| compound | functional | interfacial work of separation [J/m^2] | closest atomic contact across the interface [Å] | interfacial dipole shift [eV] |
|---|---|---|---|---|
| NdGaO₃(001) with a LaRhO₃(100) overlayer | r2SCAN+rVV10 | 3.31 | 1.98 | -0.551 |